[r²SCAN with spin-orbit coupling] CuBe2GaTe4 (I-4): E_g (r2SCAN+SOC) = 0.85 eV
[r²SCAN with spin-orbit coupling] SrZnOS (P63mc): E_g (r2SCAN+SOC) = 3.11 eV